DFT results

| Formula | System | Functional | Remark | A_iso(⁵⁷Fe) [MHz] | Axial component T of the ⁵⁷Fe hyperfine tensor (A∥ = a_iso + 2T) [MHz] |
|---|---|---|---|---|---|
| diamond cubic Si | (Fe_i–H_i) defect complex, charge +1, spin 1, about Cs symmetry, nucleus: Fe with 9 Si at 2.30 to 2.83 Å, part of the defect and with the most spin | HSE06 | transition-metal guests' couplings missed their lab check; the orbital term is left out, and may be large | -19.1 | -2.78 |
| hexagonal GaN | (Fe_Ga–Va_N) defect complex, charge +1, spin 5/2, about Cs symmetry, nucleus: Fe with 3 N at 1.93 to 1.94 Å, part of the defect and with the most spin | HSE06 | transition-metal guests' couplings missed their lab check; the orbital term is left out, and may be large | -11.4 | -0.85 |